Calculated properties

## L10 HgPt
DFT-PBEsol results
logarithmically averaged phonon energy ħω_log: 8.5 meV
twice the first moment of the Eliashberg function α²F(ω): 15 meV²